Task: estimate the HSE06 on r2SCAN geometries result for an O atom (bonded to 3 In; to 3 In and 1 Ga without the defect; 3.00 Å from the defect) at interstitial H (charge -1; as a hydroxyl; nearest metals In at 2.6 Å, In at 2.6 Å, In at 2.6 Å, In at 2.8 Å and In at 3.1 Å) in amorphous indium-gallium oxide (3:1 In:Ga) (remark: such values missed their lab check; a learned potential made the glass; it may ionize in a larger cell; metals trap two of the electrons, and in HSE06 such forms are almost never as stable as charge +1; includes a lasting rearrangement of the glass).
Answer: ¹⁷O C_Q 3.40 MHz

Task: estimate the PBE0-D3(BJ)//ωB97X-D3(BJ) result for dissociative electron capture by gaseous C<sub>2</sub>F<sub>5</sub>CN to give CF<sub>2</sub>CF<sub>2</sub>CN⁻ and atomic fluorine (parent molecule: pentafluoropropionitrile) (remark: not checked against measurements).
Answer: E<sub>th</sub> (thermochemical, 0 K) 3.04 eV

Task: estimate the r2SCAN+rVV10 result for HNMe2 adsorbed on hydroxylated anatase TiO2(001), with 4.7 terminal OH per nm² (intact molecule, surface coverage 0.78 nm^-2) (remark: the real surface's reconstruction is left out; at best metastable, as a reacted form is lower in r2SCAN+rVV10).
Answer: Bader charge on the adsorbate (net, positive for electron loss) 0.15 e and vacuum energy level shift on adsorption -0.63 eV

Q: What does HSE06+rVV10 on r2SCAN+rVV10 geometries give for one Au atom on free-standing monolayer 1H-MoS<sub>2</sub> with O substituting both S atoms of one column (remark: the same calculation in r2SCAN+rVV10 missed its lab check; a site away from the opening is lower)?
A: The binding energy at the most stable site, relative to the free atom (positive = bound) is 0.74 eV and the most favorable site energy, adatom on the perfect sheet as reference is 0.06 eV.

Q: What does B2GP-PLYP-D3(BJ)//ωB97X-D3(BJ) give for the gas-phase dissociative ionization e⁻ + Si(OMe)2(OiPr) → Si(OMe)2⁺ + OiPr + 2 e⁻ (remark: not checked against measurements)?
A: The E<sub>th</sub> (thermochemical, 0 K) is 11.37 eV.

Task: estimate the r2SCAN-D4//ωB97X-D3(BJ) result for the gas-phase dissociative electron attachment e⁻ + SnMe3(dmae) → SnMe3 + dmae⁻ (dmae: 2-dimethylaminoethoxo) (remark: not checked against measurements).
Answer: E<sub>th</sub> (thermochemical, 0 K) 1.67 eV

Q: What does r2SCAN-D4//ωB97X-D3(BJ) give for electron-impact dissociative attachment of CHClBr<sub>2</sub> gas forming CClBr<sub>2</sub> and H⁻ (remark: not checked against measurements)?
A: The E<sub>th</sub> (thermochemical, 0 K) is 3.03 eV.

Task: estimate the PBEsol result for Sr and Zr co-doped wurtzite GaN (8.33% and 8.33% of cation sites, respectively) (stress-free, one Ga<sub>40</sub>Sr<sub>4</sub>Zr<sub>4</sub>N<sub>48</sub> SQS, homogeneous ferroelectric reversal along the path through the layered-hexagonal nonpolar reference) (remark: the same calculation in r2SCAN+rVV10 missed its lab check; real films switch at far lower fields).
Answer: E<sub>c</sub>,int from the path's maximum slope, forward direction 32.3 MV/cm and intrinsic coercive field from the maximum slope of the switching path, backward 28.8 MV/cm

Task: estimate the r²SCAN result for chlorine substituted for scandium at the coincidence-site-lattice (CSL) interface of Al<sub>3</sub>Sc(111) and Ru(0001) (0.87 nm² of interface per solute atom, supercell with 3:13 surface cells, rotation angle 16.1°, in-plane strains in Ru of 2.7% and 2.7%) (remark: this method missed its lab check; an idealized interface, with no sites tried inside the Ru; the conductor would break within itself first).
Answer: Rice-Wang strengthening energy per solute atom (positive = strengthening, negative = embrittling), solute remaining on the Ru surface -2.05 eV and change in the Griffith work of interfacial separation due to the solute (solute on the Ru fracture surface) -0.38 J/m²

Task: estimate the r2SCAN+rVV10 result for the reaction O-H* + Ru(EtCp)2 → O-Ru(EtCp)* + EtCpH (Ru(EtCp)2 = bis(ethylcyclopentadienyl)ruthenium) at a full inhibitor layer of HCOOH (bound by HCOOH + OH* → CHO2* + H2O; 1.4 per nm²), less one molecule per cell, on model SiOCH: methylated a-SiO<sub>2</sub>, 2.8 Si-CH<sub>3</sub> nm⁻², 1.4 OH nm⁻² (lateral cell area: 1.45 nm²) (remark: not checked against measurements; one patch of a glass that a learned potential made; the slab may have a lower form).
Answer: apparent barrier (transition state vs. separated reactants) 1.84 eV, reaction barrier from the adsorbed state 2.50 eV, ΔE<sub>TS</sub>, inhibited minus uninhibited surface, each at its best site 0.66 eV, energy change of reaction from isolated reactants to adsorbed products 1.08 eV and E(separated products) − E(separated reactants) 2.52 eV

Task: estimate the r²SCAN result for the As–vacancy pair moving on the Si sublattice in 4H-SiC (path: the lowest for long-range travel, charge +1) (remark: a change of spin could lower the barrier; not checked against measurements).
Answer: migration energy 5.65 eV

Task: estimate the PBE0-D3(BJ) result for gaseous Ir(acac)(CO)2 (acac: acetylacetonate).
Answer: bond length between the central Ir atom and the ligand O atom 2.024 angstrom, bond length between the central Ir atom and the ligand C atom 1.832 angstrom, IAO partial charge of the central Ir atom 0.55 e and Bader atomic charge at the Ir centre 0.84 e

Q: What does r2SCAN+rVV10 give for a C atom (in C5H9N2, which has no bond to the surface; bonded to H and 2 N) of reacted 1,3-dimethylimidazol-2-ylidene (turned into C5H9N2 (with H from the slab, with no bond to the surface)) on Si<sub>0.5</sub>Ge<sub>0.5</sub>(100)-(2×1) with the dangling bond of every dimer atom saturated by one H (adsorption density 0.82 nm⁻²) (remark: one random arrangement of the alloy; other products may be lower)?
A: The interatomic distance between bonded C and H atoms is 1.08 angstrom, the smallest bond length d(C–N) is 1.38 angstrom, the longest C–N bond is 1.39 angstrom and the vertical distance above the highest heavy atom of the adsorbate-free surface is 2.6 angstrom.

Task: estimate the r²SCAN result for one additional Cu atom in normal-density a-SiO<sub>2</sub> (bond-switching model) (Fermi level at the middle of the band gap) (remark: not checked against measurements; the glass is a bond-switching model).
Answer: q of the most stable charge state 1 e

Task: estimate the r2SCAN on r2SCAN+rVV10 geometries result for one CH4 molecule in amorphous porous organosilicate (SiCOH) with a 2:3 molar ratio of methyl groups to silicon (Si<sub>27</sub>C<sub>18</sub>O<sub>45</sub>H<sub>54</sub> structural model) (at the bottleneck in one periodic cell, closest contact 2.29 Å between H of the gas and O of the glass, opening centred 2.39 Å from the nearest atom of the undisturbed structure) (remark: not checked against measurements; the glass is a bond-switching model; a lower path may be missing; the top is approximate, as no saddle converged).
Answer: E<sub>a</sub> for permeation (highest transition state on the easiest route through the glass vs. the free gas) 0.04 eV and percolation barrier for diffusion through the glass, measured from the deepest site 0.11 eV

Q: What does ωB97M-V//PBE0-D3(BJ) give for the gas-phase reaction Zn(C2H5)I → Zn(C2H5) + I (remark: not checked against measurements)?
A: The ΔH<sub>rxn</sub> at 298 K is 323.1 kJ/mol.

Q: What does PBE0-D3(BJ)/SMD//B3LYP-D4 give for the aqueous cleavage of the Hf-O bond of Hf(OH)3-OTi(OH)3 (a cluster model of doped or mixed HfO2) by F⁻ (3 further explicit waters, etchant at 1 mol/L, a path on which the metal first binds the new group) (remark: this method missed its lab check; the change with temperature is unreliable; the metal has fewer neighbors than in many solids, so may react far more easily than its film; the metal may hold too few waters; ωB97M-V's barriers on metals are below measured ones; forms with a further bridge, which can be much lower, were left out)?
A: The lg(k/s⁻¹) per bond from Eyring theory at 80 °C and c(etchant) = 1 mol/L is 4.6.

Q: What does RPBE on rescaled rev-vdW-DF2 geometries give for a tetragonal WSi<sub>2</sub>(112) slab with one atom of its terminating Si plane replaced by P (remark: the same calculation in rev-vdW-DF2 missed its lab check on pure metals)?
A: The substitutional incorporation energy (P source: gaseous PH<sub>3</sub> minus 3/2 H<sub>2</sub>, Si sink: crystalline Si) is -0.25 eV and the energy of the impurity at this site relative to the same kind of site 4.4 Å deep (negative means more stable here) is -0.49 eV.

Task: estimate the r2SCAN+rVV10 result for the reaction Si-N + H2O → Si-OH + H-N of one molecule with one Si-N bond in amorphous SiOCN with 11% H (modelled as Si40O40N18C10H14) (at one 1.73 Å bond picked as typical, with the attacked Si bonded to 2 O, 1 N and 1 C, and the leaving N to 3 Si at angles of 116° and 118° to the bond, with the molecule beside it, before it reacts) (remark: the glass is a bond-switching model).
Answer: distance of the departing nitrogen atom from the attacked silicon atom 1.73 angstrom, distance between the attacked Si and the O of the molecule 3.93 angstrom, O–H distance (O from the molecule, H the transferred atom) 0.97 angstrom and distance between the leaving N and the transferred H 4.20 angstrom

Q: What does HSE06-D3(BJ)//r2SCAN+rVV10 give for a full inhibitor layer of aniline (bound by aniline + OH* → C6H6N* + H2O) on hydroxylated monoclinic ZrO2(-111), with 4.5 bridging OH per nm² (1.33 nm² cell, 2.3 molecules per nm²) (remark: r2SCAN+rVV10 missed its lab check on layers' densities and losses)?
A: The average ΔE of reaction per molecule is -0.26 eV and the reaction energy of putting back the most weakly held molecule is -0.28 eV.

Task: estimate the LAK + Boltzmann transport with a constant mean free path result for YB12 (Fm-3m) (r2SCAN structure) (remark: the same calculation in r2SCAN missed its lab check).
Answer: Hall carrier density at 295 K from the absolute value of the average Hall coefficient 1.32 ×10²² cm⁻³ and Hall mobility at 295 K divided by the mean free path in nm 2.54 cm²/(V s)

Q: What does LAK on r2SCAN geometries give for an O atom (bonded to 3 In and 1 Zn; 3.14 Å from the defect) at an O vacancy holding two H (charge +2; as one H on metal and a hydroxyl; the missing O was bonded to 2 In and 2 Zn; nearest metals Zn at 1.9 Å, In at 2.0 Å, In at 2.3 Å, Zn at 3.0 Å and Zn at 3.5 Å) in amorphous In-Zn oxide (In:Zn = 1:2) (remark: such values missed their lab check; a learned potential made the glass)?
A: The ¹⁷O C_Q is 1.74 MHz.

Q: What does PBEsol give for RbGa<sub>7</sub> (R-3m) (r²SCAN geometry)?
A: The ballistic conductance per unit area across the (0001) plane is 0.0691 ×10¹⁵ S/m², the ballistic conductance per unit area across the (10-10) plane is 0.206 ×10¹⁵ S/m², the ballistic conductance per unit area across the (11-20) plane is 0.209 ×10¹⁵ S/m² and the ballistic conductance per unit area across the (10-11) plane is 0.202 ×10¹⁵ S/m².

Task: estimate the PBEsol on rescaled r2SCAN geometries result for Ti on one Ir site paired with O displaced from the center of a second, vacant Ir site in Ir (Fm-3m) (supercell with 108 lattice sites) (remark: not checked against measurements; may include binding to the vacancy beside O; the interaction reaches far, so further shells and periodic images may matter; only an order of magnitude, with no vibrational entropy).
Answer: equilibrium log₁₀[c<sub>pair</sub>/(c<sub>1</sub> c<sub>2</sub>)] in dilute solution at 100 °C (c<sub>1</sub> and c<sub>2</sub> for unpaired atoms, all concentrations per host atom) 11.2 and equilibrium log₁₀[c<sub>pair</sub>/(c<sub>1</sub> c<sub>2</sub>)] in dilute solution at 400 °C (c<sub>1</sub> and c<sub>2</sub> for unpaired atoms, all concentrations per host atom) 6.4

Task: estimate the HSE06 ΔSCF on r2SCAN geometries result for a Ga atom (with a share of the trapped electrons; neighbours O at 1.87, 1.87 and 1.98 Å; nearest metal In at 2.60 Å; 1.51 Å from the defect) at an O vacancy holding one H (charge -1; as H on metal; the missing O was bonded to 2 In and 1 Ga; nearest metals Ga at 1.5 Å, In at 1.8 Å, In at 2.3 Å, Zn at 3.1 Å and Zn at 3.2 Å) in InGaZnO<sub>4</sub> quenched into the amorphous state at 3 K ps⁻¹ (remark: not checked against measurements; a learned potential made the glass; it may ionize in a larger cell; metals trap two of the electrons, and in HSE06 such forms are almost never as stable as charge +1; without the cell's charged background, about 0.2 eV higher per unit of positive charge).
Answer: core-electron binding energy shift ΔCEBE of Ga 2p from the Ga mean in the defect-free film -0.58 eV

Q: What does PBEsol + Boltzmann transport give for Cu2TiAl (Fm-3m) (remark: the same calculation in r2SCAN missed its lab check)?
A: The resistivity due to electron-phonon scattering at 295 K is 16.3 micro-ohm cm, the resistivity due to electron-phonon scattering at 373 K is 20.8 micro-ohm cm and the resistivity due to electron-phonon scattering at 673 K is 38.3 micro-ohm cm.

Q: What does HSE06 give for the H–H complex (H<sub>i</sub>–H<sub>i</sub>) in zinc-blende GaAs (F-43m) (lowest-energy structure taken separately for each charge)?
A: The V<sub>rel</sub> (q = 0) is 5.8 Å^3, the lower bound over defect orientations of the formation energy change per unit tensile biaxial strain in the (001) plane, defect charge 0 is -37 meV/%, the largest (most positive or least negative) strain derivative of the formation energy among defect orientations, (001) biaxial tension, q = 0 is -26 meV/%, the dE_f/dε for uniaxial stress ∥ [110] (ε > 0 in tension, q = 0, min. over orientations) is -18 meV/% and the strain derivative of the defect formation energy for uniaxial stress along [110] (tensile strain positive), charge state 0, maximum over defect orientations is -13 meV/%.

Task: estimate the harmonic transition-state theory on optB88-vdW//rev-vdW-DF2 result for the surface reaction NH<sub>3</sub>(ads) + I(ads) → NH<sub>2</sub>(ads) + HI(ads) on Si-terminated TiSi(210) (lattice parameters b < c < a) (remark: the same calculation in rev-vdW-DF2 missed its lab check on barriers).
Answer: 300 °C reverse rate constant per site at unit coverages, log10(k/s⁻¹) 11.5

Task: estimate the r2SCAN+rVV10 result for indium-doped ZrO<sub>2</sub> in the polar Pca2_1 phase, In on 6.25% of cation sites with compensating V_O on 1.56% of O sites ((111) film, in-plane biaxial strain 0%, a single quasi-random Zr<sub>30</sub>In<sub>2</sub>O<sub>63</sub> configuration).
Answer: density 6.053 g/cm³ and effective polar vibrational mode frequency 302 cm⁻¹

Q: What does optB88-vdW//rev-vdW-DF2 give for the reaction H2* → 2 H* on Si-terminated CoSi2(111) precovered with 2.0 Co(Cp) per nm² (simulation cell of 1.49 nm² in the surface plane) (remark: not checked against measurements)?
A: The ΔE<sub>rxn</sub> (species adsorbed separately) is -0.25 eV.

Task: estimate the r2SCAN + Landauer transport result for the fcc Ir(111)/TaN(001)/fcc Ir(111) junction with 4 atomic layers of rock-salt TaN (lowest layer named first, shared in-plane supercell holding 15:10:15 surface cells, peak strain 1.5%, angle between close-packed rows across the lower interface 4°, across the upper 4°, metal on the two sides in twinned orientations) (remark: this method missed its lab check on sharp joins of pure metals; an idealized interface).
Answer: area-normalized resistance 6.84 fΩ m², average probability of electron reflection 92.8 % and area-normalised Landauer conductance, G/A 0.1357 ×10¹⁵ S/m²

Q: What does r2SCAN-D4//ωB97X-D3(BJ) give for the gas-phase dissociative electron attachment e⁻ + InH(OiPr) → InH⁻ + OiPr (remark: not checked against measurements)?
A: The E<sub>th</sub> (thermochemical, 0 K) is 1.53 eV.